Calculated properties

## Ni3Sn4 (C2/m)
DFT-r2SCAN results
width of the hyperbolic range of photon energy: 0.00 eV
chroma C*: 4
lightness L*: 79
redness a*: 1
yellowness b*: 4
least plasma energy over polarisations: 3.54 eV

## YAgAl2 (R-3m)
DFT-r2SCAN results
width of the hyperbolic range of photon energy: 0.00 eV
chroma C*: 3
lightness L*: 78
redness a*: -1
yellowness b*: -3
least plasma energy over polarisations: 2.79 eV

## V5Cr (Cmmm)
r2SCAN+rVV10 results
width of the hyperbolic range of photon energy: 0.00 eV
chroma C*: 2
lightness L*: 78
redness a*: -1
yellowness b*: 1
least plasma energy over polarisations: 5.97 eV

## Sc2Rh5P2 (P4/mmm)
r2SCAN+rVV10 results
width of the hyperbolic range of photon energy: 0.00 eV
chroma C*: 6
lightness L*: 80
redness a*: 6
yellowness b*: 1
least plasma energy over polarisations: 3.40 eV

## Hf2Ge (I4/mcm)
DFT-r2SCAN results
width of the hyperbolic range of photon energy: 0.00 eV
chroma C*: 1
lightness L*: 73
redness a*: 1
yellowness b*: 1
least plasma energy over polarisations: 2.88 eV

## Ca4MgSn3 (I4/mcm)
DFT-r2SCAN results
width of the hyperbolic range of photon energy: 0.07 eV
chroma C*: 4
lightness L*: 76
redness a*: -3
yellowness b*: 1
least plasma energy over polarisations: 1.93 eV

## HfTa3Ga2 (Fmm2)
DFT-r2SCAN results
width of the hyperbolic range of photon energy: 0.00 eV
chroma C*: 2
lightness L*: 76
redness a*: 2
yellowness b*: 0.0
least plasma energy over polarisations: 2.82 eV

## Ti4Mn3Pt (Pmmm)
DFT-r2SCAN results
width of the hyperbolic range of photon energy: 0.00 eV
chroma C*: 2
lightness L*: 78
redness a*: 2
yellowness b*: 0.0
least plasma energy over polarisations: 3.49 eV